Simulation summary

| crystal | functional | remark | added thickness [Å] | energy per cation from its crystalline oxide [eV] |
|---|---|---|---|---|
| amorphous SiO2/HfO2 with an oxide layer of 50% B and 50% Ho | r2SCAN | a learned potential made the glass | 2.28 | -0.026 |
| amorphous SiO2/HfO2 with an oxide layer of 75% Mo and 25% Ta | r2SCAN | a learned potential made the glass | 4.20 | 0.000 |
| a-SiO2/(Ba,Ge)O_x/a-HfO2 (Ba:Ge = 50:50 in the interlayer) | r2SCAN | a learned potential made the glass | 2.87 | -0.887 |
| a-SiO2/(Ba,Mg)O_x/a-HfO2 (Ba:Mg = 75:25 in the interlayer) | r2SCAN | a learned potential made the glass | 2.72 | -1.14 |